Computed values

| compound | symmetry | system | theory | remark | isotropic ¹⁷⁷Hf hyperfine coupling a [MHz] | axial ¹⁷⁷Hf hyperfine coupling b (A∥ = a + 2b) [MHz] |
|---|---|---|---|---|---|---|
| monoclinic hafnium dioxide | P21/c, monoclinic | lanthanum on the hafnium site (LaHf), charge 0, spin 1/2, about C1 symmetry, nucleus: Hf with 7 O at 2.02 to 2.46 Å, 2.04 Å from the atom with the most spin | DD-PBE0 on HSE06 geometries | the isotropic part lacks core polarization | -21.7 | -0.94 |